When Si-site In in MnP-type NiSi (space group Pnma) is calculated with PBEsol (remark: not checked against measurements), the lowest principal value of the elastic dipole (positive if it expands the crystal) is 9.2 eV, the middle principal value of the elastic dipole (positive if it expands the crystal) is 9.4 eV and the highest principal value of the elastic dipole (positive if it expands the crystal) is 11.5 eV.
When N-site C neighboring Al-site Si in wurtzite AlN (space group P6_3mc) (lowest-energy configuration for each charge state) is calculated with HSE06 (remark: the pair may not be bound; not checked against measurements), the lowest principal value of the elastic dipole (positive if it expands the crystal) (charge +2, Fermi level at the valence band top) is -6.2 eV, the middle principal value of the elastic dipole (positive if it expands the crystal) (charge +2, Fermi level at the valence band top) is 0.3 eV and the highest principal value of the elastic dipole (positive if it expands the crystal) (charge +2, Fermi level at the valence band top) is 12.5 eV.
When Al-site Ta in alpha-Al2O3 (lowest-energy configuration for each charge state) is calculated with r2SCAN (remark: the supercell may bias an open shell's anisotropy; not checked against measurements), the lowest principal value of the elastic dipole (positive if it expands the crystal) (charge +1, Fermi level at the valence band top) is 11.6 eV, the middle principal value of the elastic dipole (positive if it expands the crystal) (charge +1, Fermi level at the valence band top) is 14.8 eV and the highest principal value of the elastic dipole (positive if it expands the crystal) (charge +1, Fermi level at the valence band top) is 19.5 eV.
We ran r2SCAN on Y-site Al in cubic Y2O3 (lowest-energy configuration for each charge state) (remark: the supercell may bias an open shell's anisotropy; unreliable, as a carrier is only weakly bound; not checked against measurements) and found that its lowest principal value of the elastic dipole (positive if it expands the crystal) (charge -1, Fermi level at the valence band top) is -12.2 eV, its middle principal value of the elastic dipole (positive if it expands the crystal) (charge -1, Fermi level at the valence band top) is -9.1 eV and its highest principal value of the elastic dipole (positive if it expands the crystal) (charge -1, Fermi level at the valence band top) is -6.2 eV.
When Zn-site Na neighboring a vacancy on the O sublattice in zincite (ZnO) (lowest-energy configuration for each charge state) is calculated with DD-r²SCAN (remark: not checked against measurements), the lowest principal value of the elastic dipole (positive if it expands the crystal) (charge -1, Fermi level at the valence band top) is -4.8 eV, the middle principal value of the elastic dipole (positive if it expands the crystal) (charge -1, Fermi level at the valence band top) is -4.6 eV and the highest principal value of the elastic dipole (positive if it expands the crystal) (charge -1, Fermi level at the valence band top) is -1.2 eV.
We ran HSE06 on La-site Mg neighboring a vacancy on the La sublattice in hexagonal La2O3 (space group P-3m1) (in the lowest-energy configuration along its migration path) (remark: the pair may not be bound; a rival form or path lies close; not checked against measurements) and found that its lowest principal value of the elastic dipole (positive if it expands the crystal) (charge -4, Fermi level at the valence band top) is 1.6 eV, its middle principal value of the elastic dipole (positive if it expands the crystal) (charge -4, Fermi level at the valence band top) is 5.5 eV and its highest principal value of the elastic dipole (positive if it expands the crystal) (charge -4, Fermi level at the valence band top) is 6.0 eV.
When Si-site Ag in beta-Si3N4 (space group P6_3/m) (lowest-energy configuration for each charge state) is calculated with DD-r²SCAN (remark: not checked against measurements), the lowest principal value of the elastic dipole (positive if it expands the crystal) (charge -3, Fermi level at the valence band top) is 18.5 eV, the middle principal value of the elastic dipole (positive if it expands the crystal) (charge -3, Fermi level at the valence band top) is 32.5 eV and the highest principal value of the elastic dipole (positive if it expands the crystal) (charge -3, Fermi level at the valence band top) is 33.2 eV.
When Na on Hf's site in monoclinic HfO2 (space group P21/c) (in its lowest form at each charge) is calculated with r2SCAN (remark: not checked against measurements), the lowest principal value of the elastic dipole (positive if it expands the crystal) (charge -3, Fermi level at the valence band top) is 5.8 eV, the middle principal value of the elastic dipole (positive if it expands the crystal) (charge -3, Fermi level at the valence band top) is 7.8 eV and the highest principal value of the elastic dipole (positive if it expands the crystal) (charge -3, Fermi level at the valence band top) is 20.1 eV.
When an Al interstitial defect in wurtzite GaN (space group P6_3mc) (in the lowest-energy configuration along its migration path) is calculated with HSE06 (remark: not checked against measurements), the lowest principal value of the elastic dipole (positive if it expands the crystal) (charge +3, Fermi level at the valence band top) is 9.0 eV, the middle principal value of the elastic dipole (positive if it expands the crystal) (charge +3, Fermi level at the valence band top) is 18.2 eV and the highest principal value of the elastic dipole (positive if it expands the crystal) (charge +3, Fermi level at the valence band top) is 18.2 eV.
When N on a lattice site neighboring an O interstitial defect in diamond cubic Si (lowest-energy configuration for each charge state) is calculated with HSE06, the lowest principal value of the elastic dipole (positive if it expands the crystal) (charge +1, Fermi level at the valence band top) is -14.4 eV, the middle principal value of the elastic dipole (positive if it expands the crystal) (charge +1, Fermi level at the valence band top) is -13.2 eV and the highest principal value of the elastic dipole (positive if it expands the crystal) (charge +1, Fermi level at the valence band top) is -1.1 eV.
We ran PBEsol on a Br interstitial defect in zincblende Si0.5Ge0.5 (ordered alloy, at the energy minimum of the migration path) (remark: a rival form or path lies close; not checked against measurements) and found that its lowest principal value of the elastic dipole (positive if it expands the crystal) (charge -1, Fermi level at the valence band top) is 5.1 eV, its middle principal value of the elastic dipole (positive if it expands the crystal) (charge -1, Fermi level at the valence band top) is 8.4 eV and its highest principal value of the elastic dipole (positive if it expands the crystal) (charge -1, Fermi level at the valence band top) is 18.9 eV.
We ran HSE06 on a P interstitial defect in argutite (GeO2) (in the lowest-energy configuration along its migration path) (remark: not checked against measurements) and found that its lowest principal value of the elastic dipole (positive if it expands the crystal) (charge +3, Fermi level at the valence band top) is 30.1 eV, its middle principal value of the elastic dipole (positive if it expands the crystal) (charge +3, Fermi level at the valence band top) is 31.3 eV and its highest principal value of the elastic dipole (positive if it expands the crystal) (charge +3, Fermi level at the valence band top) is 35.8 eV.
We ran DD-r²SCAN on Cu on Ga's site in zinc-blende GaAs (space group F-43m) (in its lowest form at each charge) and found that its lowest principal value of the elastic dipole (positive if it expands the crystal) (charge -1, Fermi level at the valence band top) is -5.5 eV, its middle principal value of the elastic dipole (positive if it expands the crystal) (charge -1, Fermi level at the valence band top) is -0.7 eV and its highest principal value of the elastic dipole (positive if it expands the crystal) (charge -1, Fermi level at the valence band top) is -0.7 eV.
When O-site Se in beta-Ga2O3 (space group C2/m) (lowest-energy configuration for each charge state) is calculated with DD-r²SCAN (remark: not checked against measurements), the lowest principal value of the elastic dipole (positive if it expands the crystal) (charge 0) is 15.4 eV, the middle principal value of the elastic dipole (positive if it expands the crystal) (charge 0) is 18.0 eV and the highest principal value of the elastic dipole (positive if it expands the crystal) (charge 0) is 24.8 eV.
We ran HSE06 on Zr-site Si in monoclinic ZrO2 (lowest-energy configuration for each charge state) (remark: not checked against measurements) and found that its lowest principal value of the elastic dipole (positive if it expands the crystal) (charge 0) is -5.4 eV, its middle principal value of the elastic dipole (positive if it expands the crystal) (charge 0) is 1.0 eV and its highest principal value of the elastic dipole (positive if it expands the crystal) (charge 0) is 9.7 eV.
We ran DD-r²SCAN on a C interstitial defect in alpha-quartz SiO2 (space group P3_221) (lowest-energy configuration for each charge state) (remark: not checked against measurements) and found that its lowest principal value of the elastic dipole (positive if it expands the crystal) (charge -2, Fermi level at the valence band top) is -8.2 eV, its middle principal value of the elastic dipole (positive if it expands the crystal) (charge -2, Fermi level at the valence band top) is 4.4 eV and its highest principal value of the elastic dipole (positive if it expands the crystal) (charge -2, Fermi level at the valence band top) is 7.8 eV.